* indium gallium zinc oxide (P2/m), point defect V_In, with its cations ordered, on the In site with 6 O neighbours at a mean 2.19 Å, net spin 1 μB at charge -2 and 0 μB at charge -3: HISS (remark: such values missed their lab check) classical (Franck-Condon) emission energy for radiative electron capture at charge -2 0.61 eV, vertical optical ionization energy, electron to the conduction band, initial charge state -3 3.26 eV, Eem for hole capture at q = -3 (vertical, if radiative) 0.79 eV, vertical optical ionization energy, hole to the valence band, initial charge state -2 3.43 eV
* dehydrated amorphous SiO2 with strained, exposed Si sites and 1.4 free OH/nm², C atom (bonded to 2 H and 2 C; C-C 1.53 Å; one of 2 alike) of intact adsorbed HexSH, coverage 0.69 per nm²: r2SCAN on r2SCAN+rVV10 geometries (remark: one small patch, and a learned potential made the glass; the surface is metastable, as it has a lower form) ground-state Bader charge of C 0.05 e, Bader charge on core-ionised C, counting the hole's positive charge -1.05 e, screening electrons gained by the adsorbate with the core hole (Bader count, which overstates charge transfer) 0.07, highest minus lowest initial-state C 1s core-level shift (CLS) among like atoms 0.51 eV